W2FeB2 (P4/mbm): calculated and measured properties

### Lattice constant a
| source | value | notes |
|---|---|---|
| expt. | 5.69 Å | U3Si2 type, high-temperature phase |
| PBEsol | 5.71 Å | calculated |
| PBE | 5.761 Å | calculated |
| r2SCAN | 5.757 Å | calculated |

### Lattice constant c
| source | value | notes |
|---|---|---|
| expt. | 3.162 Å | ordered U3Si2 type, high-temperature form, X-ray powder diffraction |
| r2SCAN | 3.153 Å | calculated |
| PBEsol | 3.157 Å | calculated |
| PBE | 3.18 Å | calculated |